We ran HSEsol on HfSnGe2O8 in C2/m and found that its theoretical Eg is 3.62 eV.